Simulation summary

Pca2₁ ZrO₂ with 12.5% Gd on cation sites, compensated by vacancies on 3.12% of O sites, polar-phase (001) in-plane lattice, ε_∥ = -2%, this phase in its lowest-energy epitaxial orientation, single quasirandom Zr₂₈Gd₄O₆₂ supercell
functional: r2SCAN+rVV10
mean atomic charge of Gd from Bader analysis: 2.21 e
mean atomic charge of Zr from Bader analysis: 2.67 e
mean atomic charge of O from Bader analysis: -1.35 e